DFT results

* CuRhMg₂Sb₂ in I-42d, (211) surface plane: r²SCAN+rVV10 surface energy 1.3 J/m2
* AlZnHgCuTe₄ in Pc, (230) surface plane: r²SCAN+rVV10 surface energy 0.4 J/m2
* RhCu₂GeSe₄ in I-42m, (111) surface plane: DFT-r2SCAN surface energy 0.3 J/m2
* BiSrO₂Cl in I4mm, (110) surface plane: r²SCAN+rVV10 surface energy 0.9 J/m2